## triclinic Pd₂PtAu₃ (space group P1̄)
r²SCAN results
DOS at E_F with SOC: 0.60 per eV per atom